First-principles data

We ran HSE06 hybrid DFT on cubic perovskite NbSrO3 (at p = 10 GPa) and found that its density of states within about 0.2 eV of the Fermi level is 0.161 states/eV per atom.

We ran rev-vdW-DF2 on Sn3Hf2S10 in P-3m1 and found that its hole mass (harmonic mean over directions) is 0.872 m_e.